Calculated properties

monoclinic Ga₃Ba₃N₅ in C2/c, No. 15; r2SCAN; electron mass (along b) 0.33 m_e; electron mass (at 3° from a) 0.34 m_e; electron mass (at 3° from the normal to the ab plane) 0.41 m_e
triclinic MoCaO₃ in P-1, No. 2; r2SCAN+U; electron mass (along [1−10]) 0.67 m_e; electron mass (along c) 17 m_e
monoclinic Pb₂Zn₂Rb₃Cs in Pm, No. 6; r2SCAN; electron mass (at 18° from a) 0.24 m_e; electron mass (along b) 0.26 m_e; electron mass (at 18° from the normal to the ab plane) 0.35 m_e
trigonal AgIrNa₂H₆ in P-3m1, No. 164; r2SCAN; electron mass (in the ab plane) 0.54 m_e; electron mass (along c) 0.49 m_e